IrPbCa₂O₆ in P2₁, #4 | r²SCAN | maximum local magnetic moment 1.02 Bohr magnetons | magnetisation μ0M 0.00 T | energetic preference for ferromagnetism over the lowest-lying alternative ordering -117 meV per magnetic atom